{"compound": "bare (010) surface of β-Ga2O3", "system": "etch step PF3(g) → F (on 2 Ga) + PF2 (on 1 Ga and 1 O), with the surface's Ga-O parted (PF3 breaking its P-F bond), periodic slab with a lateral area of 1.37 nm²", "method": "r2SCAN+rVV10", "remark": "the saddle covers only a later part of the step; the surface is metastable, as it has a lower form; so low a frequency is only rough", "lower-bound value of the transition structure's imaginary frequency [cm-1]": 141}
{"compound": "SiO2(101) (α-cristobalite, 4.9 single silanols/nm²)", "system": "reaction In-O-H* + SiH3(NiPr2) → In-O-SiH3* + HNiPr2 (next cycle's ligand exchange; following O-H* + InMe3 → O-InMe2* + CH4 and then O-InMe2* + H2O → O-InMe(OH)* + CH4 and then O-InMe(OH)* + H2O → O-In(OH)2* + CH4; the grafted In is bonded to one O and one OH of the surface), periodic cell with a 1.63 nm² cross section", "method": "r2SCAN+rVV10", "remark": "the starting surface has a lower form", "saddle-point imaginary-mode frequency (lower bound) [cm-1]": 632}